DFT results

Task: estimate the GGA-PBE result for an isolated sheet of SnGeSb4Te8 (-1% uniaxial strain along a shortest lattice vector).
Answer: transverse strain in the plane 0.216 %

Task: estimate the GGA-PBEsol result for a sheet of W2S3Se (+0.5% uniaxial strain in its plane, at right angles to a shortest lattice vector).
Answer: transverse strain in the plane -0.096 %

Q: What does r²SCAN give for a sheet of AlSe (+0.75% uniaxial strain along a shortest lattice vector)?
A: The transverse strain in the plane is -0.061 %.

Q: What does GGA-PBE give for a sheet of YCI (+3% uniaxial strain along a shortest lattice vector)?
A: The transverse strain in the plane is -0.481 %.

Task: estimate the GGA-PBE result for a sheet of TaNbMo2Se8 (+0.75% uniaxial strain in its plane, at right angles to a shortest lattice vector).
Answer: transverse strain in the plane -0.155 %

Q: What does GGA-PBEsol give for a sheet of BiSb3Se2Te4 (+1.6% uniaxial strain in its plane, at right angles to a shortest lattice vector)?
A: The transverse strain in the plane is -0.337 %.

Task: estimate the GGA-PBEsol result for a sheet of NbSnS4 (+0.75% uniaxial strain in its plane, at right angles to a shortest lattice vector).
Answer: transverse strain in the plane -0.164 %

Task: estimate the GGA-PBEsol result for an isolated sheet of arsenic trisulfide (+2% uniaxial strain in its plane, at right angles to a shortest lattice vector).
Answer: transverse strain in the plane -0.740 %

Q: What does GGA-PBEsol give for an isolated sheet of germanium selenide (-2% uniaxial strain in its plane, at right angles to a shortest lattice vector)?
A: The transverse strain in the plane is 0.848 %.

Q: What does GGA-PBEsol give for an isolated sheet of ZrTiS2Se2 (+1% uniaxial strain in its plane, at right angles to a shortest lattice vector)?
A: The transverse strain in the plane is -0.193 %.

Task: estimate the GGA-PBEsol result for an isolated sheet of CoNiO4 (-1% uniaxial strain along a shortest lattice vector).
Answer: transverse strain in the plane 0.268 %

Task: estimate the GGA-PBE result for a sheet of FeTaSe4 (+2.4% uniaxial strain along a shortest lattice vector).
Answer: transverse strain in the plane -0.591 %